First-principles data

Formula, System, Functional, Remark, Result
"Ru(0001)-p(2×2)-O (θ = 1/4, hcp sites)", "surface Ru atom (bonded to 9 Ru, and to Si of the adsorbate; 1.2 Å below the adsorbate-free surface's top heavy atom) beside reacted Si(nPr)Cl3 (split into C3H7ClSi (on O and Ru) and 2 × Cl (on Ru)), coverage 0.99 per nm²", r2SCAN ΔSCF on r2SCAN+rVV10 geometries, "its lab check passed, but had no case like this; other products may be lower", "ruthenium 3d5/2 electron binding energy below the Fermi level after calibration against a single experimental peak 279.67 eV; Ru 3d5/2 BE shift from the substrate signal -0.32 eV; Ru 3d5/2 CLS in the initial-state approximation, relative to the substrate peak -0.40 eV; final-state term of ΔEB(Ru 3d5/2) relative to the substrate peak 0.08 eV"
clean (110)-oriented RuAl surface, "surface Ru atom (bonded to H, 6 Al and 4 Ru, and to Si of the adsorbate; 0.2 Å above the adsorbate-free surface's top heavy atom) beside intact adsorbed SiH3, coverage 1.00 per nm²", PBEsol ΔSCF on r2SCAN+rVV10 geometries, "its lab check passed, but had no case like this; partly dissociated, with a bond stretched by over 18%; its calibration, in a metal, may not carry over; at best metastable, as a reacted form is lower", ruthenium 3d5/2 electron binding energy below the Fermi level after calibration against a single experimental peak 278.96 eV
clean (111) surface of platinum, "Ru atom (in C5H5Ru; bonded to 5 C, and to 4 Pt of the surface) of the adsorbed product of the step RuCp2 → Ru(C5H5)* + C5H5*, coverage 0.94 per nm²", PBEsol ΔSCF on r2SCAN+rVV10 geometries, "its lab check passed, but had no case like this; the program warned about the relaxation's electronic state; its calibration, in a metal, may not carry over; the product may have lower forms; less sure for a transition metal in a compound", ruthenium 3d5/2 electron binding energy below the Fermi level after calibration against a single experimental peak 279.65 eV
"dried amorphous SiO2, with strained, exposed Si and 1.4 free OH per nm²", "Ru atom (bonded to H and 10 C) of intact adsorbed (2,4-dimethylpentadienyl)(ethylcyclopentadienyl)ruthenium, coverage 0.69 per nm²", r2SCAN ΔSCF on r2SCAN+rVV10 geometries, "its lab check passed, but had no case like this; one small patch, and a learned potential made the glass; the surface is metastable, as it has a lower form; its calibration, in a metal, may not carry over; less sure for a transition metal in a compound", BE(Ru 3d5/2) relative to E_vac of the surface prior to adsorption (single-line experimental calibration) 287.58 eV
clean (111) surface of copper, "Ru atom (bonded to 4 O, and to Cu of the surface) of intact adsorbed RuO4, coverage 1.14 per nm²", RPBE ΔSCF on r2SCAN+rVV10 geometries, "its lab check passed, but had no case like this; its calibration, in a metal, may not carry over; less sure for a transition metal in a compound", ruthenium 3d5/2 electron binding energy below the Fermi level after calibration against a single experimental peak 281.43 eV